{"compound": "ordered Ge₀.₀₆₂₅Si₀.₉₃₇₅", "space_group": "Amm2, #38", "system": "neutral Si vacancy (site 3 of 8), 32-atom simulation cell, Si-rich chemical potentials", "method": "r²SCAN", "energy of formation [eV]": 3.52}